Mg₂AuIn (Fm3̄m, no. 225) | LDA | lowest optical phonon at the zone centre (negative if imaginary): 62.56 cm⁻¹
In₄NP₂Sb (P3m1, no. 156) | r²SCAN | lowest optical phonon at the zone centre (negative if imaginary): 31.38 cm⁻¹
CsMgBiBr6 (P312) | SevenNet-0 (machine-learned potential) | lowest optical phonon at the zone centre (negative if imaginary): 28.18 cm⁻¹
sodium bismuth tetrafluoride (NaBiF₄) (I4₁/amd, no. 141), with the lattice vectors of AgBiF₄ | HSE | lowest optical phonon at the zone centre (negative if imaginary): -78.17 cm⁻¹
Ca₄BiTe₂Br (I4/mmm, no. 139), under 2 GPa | r²SCAN | lowest optical phonon at the zone centre (negative if imaginary): 53.13 cm⁻¹
beta-beryllium monoxide | GGA-PBEsol | lowest optical phonon at the zone centre (negative if imaginary): 180.3 cm⁻¹ | mean lattice thermal conductivity at 300 K: 205.8 W/(m K) | lattice thermal conductivity across the c axis at 300 K: 162.8 W/(m K) | lattice thermal conductivity along the c axis at 300 K: 291.7 W/(m K) | mean lattice thermal conductivity at 300 K with a single isotope of each element: 207.7 W/(m K); vs measured: BeO (P63mc): thermal conductivity 210 W/(m K) (300 K); BeO (bromellite, P63mc): thermal conductivity 370 W/(m K) (in the basal plane); BeO (wurtzite, P63mc): thermal conductivity 250 W/(m K) (ceramic)
TaPd₆Al (P4/mmm, no. 123) | PET-OMat-S (machine-learned potential) | lowest optical phonon at the zone centre (negative if imaginary): 99.38 cm⁻¹
HfRh₂Cu (P4/mmm, no. 123) | HSE12 | lowest optical phonon at the zone centre (negative if imaginary): 119.5 cm⁻¹
PbSnSSe (R3m, no. 160), (0001) biaxial strain, ε∥ = +2.4%, ε⊥ = 0 | PET-OMat-S (machine-learned potential) | lowest optical phonon at the zone centre (negative if imaginary): -39.05 cm⁻¹
rock-salt stannous selenide, -1.2% [110] uniaxial strain | LDA | lowest optical phonon at the zone centre (negative if imaginary): 39.68 cm⁻¹
CuAlSnS₄ (I4̄, no. 82) | HSE | lowest optical phonon at the zone centre (negative if imaginary): 82.51 cm⁻¹
PSeCl (P3m1, no. 156), with the lattice vectors of AsSeCl | LDA | lowest optical phonon at the zone centre (negative if imaginary): 95.57 cm⁻¹
AuSiAs (R3m, no. 160), +1.5% [112̄0] uniaxial strain | GGA-PBEsol | lowest optical phonon at the zone centre (negative if imaginary): 77.73 cm⁻¹
TaNbSi₂C₄ (P3m1, no. 156) | HSE | lowest optical phonon at the zone centre (negative if imaginary): 71.74 cm⁻¹
Ta4AlW5 (P4/mmm), +0.5% biaxial strain in the (001) plane | GGA-PBEsol | lowest optical phonon at the zone centre (negative if imaginary): 47.92 cm⁻¹
TaCo3Zn2 (P4/mmm) | HSEsol (remark: doubtful: the cell isn't fully relaxed) | lowest optical phonon at the zone centre (negative if imaginary): -180.3 cm⁻¹